DFT results

r²SCAN+D3(BJ)-ATM+SOC gives the (10-10) surface of La2PtAs2 (space group P63/mmc) (7.5 Å film) a D(E) averaged from about 0.2 eV below to about 0.2 eV above E_F of 0.341 states/eV per atom. SCAN+rVV10 gives the (0 1 0) surface of monoclinic ordered Hg0.75Zn0.25S (space group Cm, No. 8) (10.1-Å-thick slab) (remark: doubtful: it includes the strain energy of another functional's geometry) a surface energy per unit area of 0.37 J/m2. MACE-MPA-0 (machine-learned potential) gives tetragonal TiRh3In2 (space group P4/mmm, No. 123) a second-order elastic constant C44 of 63.09 GPa, a Poisson's ratio (Voigt–Reuss–Hill average) of 0.374, a longitudinal sound velocity v_l (polycrystalline) of 4.297 km s⁻¹, a v_t (polycrystal) of 1.930 km s⁻¹ and a Debye temperature from elastic constants of 255.3 K. GGA-PBEsol predicts that the (0 1 0) surface of orthorhombic MgNiSi (space group Pnma, No. 62) (9.9-Å-thick slab) has a D(E) averaged from about 0.2 eV below to about 0.2 eV above E_F of 0.436 states/eV per atom.